Task: estimate the r²SCAN result for HfTa2Ir2CuInSn2 (space group Imm2).
Answer: shear modulus G 77 GPa and E-modulus 199 GPa

Q: What does r2SCAN+rVV10 give for monoclinic Cd₃MgY₂As₂Se₄ (space group Pm)?
A: The shear modulus G is 18 GPa and the E-modulus is 49 GPa.

Q: What does r²SCAN give for hexagonal Ni₂TaLaSi₂ (space group P6̄m2)?
A: The shear modulus G is 82 GPa and the E-modulus is 207 GPa.

Q: What does r²SCAN give for Mn8Co15AuSn8 (space group F-43m)?
A: The shear modulus G is 85 GPa and the E-modulus is 217 GPa.

Q: What does r²SCAN give for TiRuGe (space group Pnma)?
A: The shear modulus G is 49 GPa and the E-modulus is 136 GPa.

Task: estimate the GGA-PBEsol result for tetragonal InLaSb (space group P4/nmm).
Answer: shear modulus G 14 GPa and E-modulus 39 GPa

Task: estimate the r²SCAN result for trigonal Zr₆Hf₂N (space group P3̄m1).
Answer: shear modulus G 49 GPa and E-modulus 128 GPa

Task: estimate the r2SCAN+U result for orthorhombic Bi₂Ba₂O₅ (space group Pnnm).
Answer: shear modulus G 28 GPa and E-modulus 74 GPa

Q: What does GGA-PBEsol give for Ti2Ge2N (space group P63/mmc)?
A: The shear modulus G is 75 GPa and the E-modulus is 194 GPa.

Q: What does r²SCAN give for trigonal Nb₂Ti₂In₂N₃ (space group P3̄m1)?
A: The shear modulus G is 100 GPa and the E-modulus is 253 GPa.

Q: What does r²SCAN give for cubic Cu₇Mn (space group Fm3̄m)?
A: The shear modulus G is 57 GPa and the E-modulus is 151 GPa.

Q: What does r²SCAN give for cubic MnAs₂ (space group Pa3̄)?
A: The shear modulus G is 48 GPa and the E-modulus is 120 GPa.